With r2SCAN+rVV10, we obtain for the reaction O-H* + WF6 → O-WF5* + HF at a full inhibitor layer of acetic acid (bound by AcOH + OH* → C2H3O2* + H2O; 3.4 per nm²), less one molecule per cell, on a-SiO2 (4.1 OH/nm²) (A = 1.45 nm² per cell) (remark: not checked against measurements; one patch of a glass that a learned potential made; the slab has a lower form) an E_TS − E(separated reactants) of 0.39 eV, an activation barrier from the adsorbed state of 0.80 eV, a change in transition-state energy due to the inhibitor (inhibited − uninhibited, most favorable site on each) of 0.44 eV, a reaction energy before product desorption, relative to the separated reactants of -0.48 eV and a reaction energy between isolated reactants and isolated products of -0.02 eV.